Computed values

formula, case, functional, remark, result
gaseous ZrF4⁻, "doublet, anion of: zirconium tetrafluoride", ωB97X-D3(BJ), -, vibrational zero-point energy 0.178 eV; harmonic frequency of the softest vibrational mode 81 cm^-1; highest harmonic vibrational frequency 554 cm^-1
gaseous IrF2Cl2⁺, "singlet, cation of: dichlorodifluoroiridium", ωB97X-D3(BJ), a ground state's spin is unsure, vibrational zero-point energy 0.184 eV; harmonic frequency of the softest vibrational mode 62 cm^-1; highest harmonic vibrational frequency 755 cm^-1
gaseous WH⁻, "quintet, anion of: tungsten monohydride", ωB97X-D3(BJ), -, vibrational zero-point energy 0.102 eV; ωe 1642 cm^-1
gaseous Ru(allyl)I(CO)3⁺, "doublet, cation of: (allyl)tricarbonyliodoruthenium", ωB97X-D3(BJ), -, vibrational zero-point energy 2.703 eV
gaseous AlHMe⁺, "singlet, cation of: hydrido(methyl)aluminium", ωB97X-D3(BJ), -, vibrational zero-point energy 1.142 eV; harmonic frequency of the softest vibrational mode 375 cm^-1; highest harmonic vibrational frequency 3148 cm^-1
gaseous GeMe3(NMe2)⁺, "doublet, cation of: (dimethylamino)trimethylgermane", ωB97X-D3(BJ), -, vibrational zero-point energy 5.229 eV
gaseous CH2NMe2, name: dimethylaminomethyl radical, ωB97X-D3(BJ), -, vibrational zero-point energy 2.926 eV
gaseous SiMeI3, name: triiodo(methyl)silane, ωB97X-D3(BJ), -, vibrational zero-point energy 1.108 eV; harmonic frequency of the softest vibrational mode 73 cm^-1; highest harmonic vibrational frequency 3163 cm^-1
gaseous BClBr2, name: dibromochloroborane, ωB97X-D3(BJ), -, vibrational zero-point energy 0.183 eV
gaseous IrF4⁺, "triplet, cation of: iridium tetrafluoride", ωB97X-D3(BJ), a ground state's spin is unsure, vibrational zero-point energy 0.269 eV; harmonic frequency of the softest vibrational mode 135 cm^-1; highest harmonic vibrational frequency 829 cm^-1
gaseous WO2H2⁻, "doublet, anion of: dihydridodioxotungsten", ωB97X-D3(BJ), -, vibrational zero-point energy 0.502 eV; harmonic frequency of the softest vibrational mode 287 cm^-1; highest harmonic vibrational frequency 1878 cm^-1
gaseous HfCp2Cl, name: chlorobis(cyclopentadienyl)hafnium, ωB97X-D3(BJ), -, vibrational zero-point energy 4.658 eV
gaseous NMe, name: methylnitrogen, ωB97X-D3(BJ), -, vibrational zero-point energy 1.013 eV; harmonic frequency of the softest vibrational mode 965 cm^-1; highest harmonic vibrational frequency 3051 cm^-1
gaseous IrMeF3⁻, "triplet, anion of: trifluoro(methyl)iridium", ωB97X-D3(BJ), -, vibrational zero-point energy 1.134 eV; harmonic frequency of the softest vibrational mode 118 cm^-1; highest harmonic vibrational frequency 3105 cm^-1
gaseous NF⁺, "doublet, cation of: nitrogen monofluoride", ωB97X-D3(BJ), -, vibrational zero-point energy 0.102 eV; ωe 1653 cm^-1
gaseous GeMe3(tBu), name: (tert-butyl)trimethylgermane, ωB97X-D3(BJ), -, vibrational zero-point energy 6.324 eV